1. Ti2Cr2C3 in C2/m: r2SCAN stiffness matrix element C$_{44}$ 157 GPa, stiffness matrix element C$_{55}$ 94.0 GPa, stiffness matrix element C$_{66}$ 186 GPa, stiffness matrix element C$_{15}$ 42.1 GPa, stiffness matrix element C$_{25}$ -18.7 GPa, stiffness matrix element C$_{35}$ 0.3 GPa
2. Sr(BF$_{4}$)$_{2}$ in C2/m, no. 12: r2SCAN stiffness matrix element C$_{11}$ 55.5 GPa, stiffness matrix element C$_{12}$ 16.0 GPa, stiffness matrix element C$_{13}$ 40.5 GPa, stiffness matrix element C$_{22}$ 63.8 GPa, stiffness matrix element C$_{23}$ 19.7 GPa, stiffness matrix element C$_{33}$ 119 GPa
3. Zr2MoAg in P4/mmm: r2SCAN stiffness matrix element C$_{11}$ 210 GPa, stiffness matrix element C$_{12}$ 103 GPa, stiffness matrix element C$_{13}$ 97.0 GPa, stiffness matrix element C$_{33}$ 140 GPa, stiffness matrix element C$_{44}$ 30.3 GPa, stiffness matrix element C$_{66}$ 25.4 GPa
4. Na$_{2}$Se$_{2}$O$_{7}$ in P$\bar{1}$, no. 2: r2SCAN stiffness matrix element C$_{24}$ -0.5 GPa, stiffness matrix element C$_{25}$ -2.8 GPa, stiffness matrix element C$_{26}$ 2.6 GPa, stiffness matrix element C$_{34}$ -2.0 GPa, stiffness matrix element C$_{35}$ 11.4 GPa, stiffness matrix element C$_{36}$ 0.2 GPa
5. WRuB in C2/m: r2SCAN stiffness matrix element C$_{11}$ 483 GPa, stiffness matrix element C$_{12}$ 269 GPa, stiffness matrix element C$_{13}$ 303 GPa, stiffness matrix element C$_{22}$ 550 GPa, stiffness matrix element C$_{23}$ 211 GPa, stiffness matrix element C$_{33}$ 450 GPa
6. Fe$_{2}$V$_{4}$O$_{13}$ in P2$_{1}$/c, no. 14: r2SCAN+U stiffness matrix element C$_{11}$ 77.2 GPa, stiffness matrix element C$_{12}$ 33.2 GPa, stiffness matrix element C$_{13}$ 14.3 GPa, stiffness matrix element C$_{22}$ 108 GPa, stiffness matrix element C$_{23}$ 34.0 GPa, stiffness matrix element C$_{33}$ 108 GPa
7. C$_{2}$H$_{6}$TeI$_{2}$ in C2/c, no. 15: r2SCAN+rVV10 stiffness matrix element C$_{11}$ 12.8 GPa, stiffness matrix element C$_{12}$ 8.2 GPa, stiffness matrix element C$_{13}$ 9.4 GPa, stiffness matrix element C$_{22}$ 13.1 GPa, stiffness matrix element C$_{23}$ 5.7 GPa, stiffness matrix element C$_{33}$ 12.5 GPa
8. WTeCl9 in P-1: r2SCAN+U+rVV10 stiffness matrix element C$_{24}$ 0.1 GPa, stiffness matrix element C$_{25}$ -0.3 GPa, stiffness matrix element C$_{26}$ 0.4 GPa, stiffness matrix element C$_{34}$ -0.1 GPa, stiffness matrix element C$_{35}$ -2.6 GPa, stiffness matrix element C$_{36}$ -0.2 GPa
9. YSc$_{2}$Pd$_{3}$ in P4/mmm, no. 123: r2SCAN stiffness matrix element C$_{11}$ 159 GPa, stiffness matrix element C$_{12}$ 83.7 GPa, stiffness matrix element C$_{13}$ 88.8 GPa, stiffness matrix element C$_{33}$ 165 GPa, stiffness matrix element C$_{44}$ 35.8 GPa, stiffness matrix element C$_{66}$ 40.0 GPa
10. C$_{18}$H$_{32}$MnN$_{2}$O$_{8}$P$_{2}$ in P$\bar{1}$, no. 2: r2SCAN+rVV10 stiffness matrix element C$_{45}$ -3.0 GPa, stiffness matrix element C$_{46}$ 2.6 GPa, stiffness matrix element C$_{56}$ 1.7 GPa
11. NiIn$_{4}$ in Im$\bar{3}$m, no. 229: r2SCAN stiffness matrix element C$_{11}$ 122 GPa, stiffness matrix element C$_{12}$ 39.7 GPa, stiffness matrix element C$_{44}$ 20.6 GPa
12. MnSb2F8 in C2/m: r2SCAN+U+rVV10 stiffness matrix element C$_{11}$ 59.6 GPa, stiffness matrix element C$_{12}$ 12.6 GPa, stiffness matrix element C$_{13}$ 30.7 GPa, stiffness matrix element C$_{22}$ 131 GPa, stiffness matrix element C$_{23}$ 25.6 GPa, stiffness matrix element C$_{33}$ 50.1 GPa